- Mg2InTaO6 [R3]: r2SCAN meta-GGA averaged Mg self-IFC 166 N/m, averaged In self-IFC 277 N/m, averaged Ta self-IFC 522 N/m, averaged O self-IFC 218 N/m
- MgBe2N2 [P-3m1]: r2SCAN meta-GGA averaged Mg self-IFC 190 N/m, averaged Be self-IFC 240 N/m, averaged N self-IFC 301 N/m
- lithium hexafluorohafnate [P-31m]: r2SCAN meta-GGA averaged Li self-IFC 54 N/m, averaged Hf self-IFC 486 N/m, averaged F self-IFC 126 N/m
- Sr4SnSe5 [I4]: r2SCAN+rVV10 averaged Sr self-IFC 76 N/m, averaged Sn self-IFC 55 N/m, averaged Se self-IFC 72 N/m
- silver hexafluorogermanate [P21/c]: r2SCAN meta-GGA averaged Ag self-IFC 51 N/m, averaged Ge self-IFC 584 N/m, averaged F self-IFC 145 N/m
- Y2ZnO4 [C2/m]: r2SCAN meta-GGA averaged Y self-IFC 251 N/m, averaged Zn self-IFC 203 N/m, averaged O self-IFC 179 N/m
- Cu2MnSnTe4 [I-42m]: r2SCAN+rVV10 averaged Cu self-IFC 68 N/m, averaged Mn self-IFC 90 N/m, averaged Sn self-IFC 140 N/m, averaged Te self-IFC 117 N/m
- Mg4Te3Se [R3m]: r2SCAN+rVV10 averaged Mg self-IFC 85 N/m, averaged Te self-IFC 99 N/m, averaged Se self-IFC 90 N/m
- Er(SeO3)F [P21/c]: r2SCAN meta-GGA averaged Er self-IFC 236 N/m, averaged Se self-IFC 548 N/m, averaged O self-IFC 229 N/m, averaged F self-IFC 121 N/m
- Mg4MnO5 [C2/m]: r2SCAN+U averaged Mg self-IFC 179 N/m, averaged Mn self-IFC 167 N/m, averaged O self-IFC 182 N/m
- CaPdTeO6 [P-31c]: r2SCAN meta-GGA averaged Ca self-IFC 107 N/m, averaged Pd self-IFC 647 N/m, averaged Te self-IFC 699 N/m, averaged O self-IFC 240 N/m
- K3Ag3As2 [R-3m]: r2SCAN+rVV10 averaged K self-IFC 28 N/m, averaged Ag self-IFC 82 N/m, averaged As self-IFC 104 N/m
- potassium silicide [I41/acd]: r2SCAN meta-GGA averaged K self-IFC 26 N/m, averaged Si self-IFC 122 N/m
- MgIr3Si7 [R-3c]: r2SCAN meta-GGA averaged Mg self-IFC 39 N/m, averaged Ir self-IFC 288 N/m, averaged Si self-IFC 173 N/m
- Sr2Ag2ZrS5 [C2/m]: r2SCAN meta-GGA averaged Ag self-IFC 47 N/m, averaged Sr self-IFC 72 N/m, averaged Zr self-IFC 134 N/m, averaged S self-IFC 99 N/m
- SrSiO3 [Pm-3m]: r2SCAN meta-GGA averaged Sr self-IFC 209 N/m, averaged Si self-IFC 339 N/m, averaged O self-IFC 232 N/m
- CsGd2Ag3Te5 [Cmcm]: r2SCAN+rVV10 averaged Cs self-IFC 31 N/m, averaged Ag self-IFC 45 N/m, averaged Gd self-IFC 86 N/m, averaged Te self-IFC 89 N/m
- lithium tetrahydroberyllate [P21/c]: r2SCAN meta-GGA averaged Li self-IFC 43 N/m, averaged Be self-IFC 240 N/m, averaged H self-IFC 83 N/m
- AgBiSe3 [Cmcm]: r2SCAN+rVV10 averaged Ag self-IFC 51 N/m, averaged Bi self-IFC 58 N/m, averaged Se self-IFC 79 N/m
- terbium(III) formate [R3m]: r2SCAN meta-GGA averaged Tb self-IFC 204 N/m, averaged H self-IFC 228 N/m, averaged C self-IFC 940 N/m, averaged O self-IFC 429 N/m
- SrLaFeSnO6 [Pc]: r2SCAN+U averaged Sr self-IFC 120 N/m, averaged La self-IFC 173 N/m, averaged Fe self-IFC 228 N/m, averaged Sn self-IFC 438 N/m, averaged O self-IFC 167 N/m
- KLi3B4O8 [R-3]: r2SCAN meta-GGA averaged K self-IFC 54 N/m, averaged Li self-IFC 72 N/m, averaged B self-IFC 592 N/m, averaged O self-IFC 392 N/m
- Ca4ZnO5 [I4]: r2SCAN meta-GGA averaged Ca self-IFC 160 N/m, averaged Zn self-IFC 84 N/m, averaged O self-IFC 127 N/m
- (H3O)Nd(SO4)2 [P21/c]: r2SCAN+rVV10 averaged Nd self-IFC 227 N/m, averaged H self-IFC 240 N/m, averaged S self-IFC 1239 N/m, averaged O self-IFC 412 N/m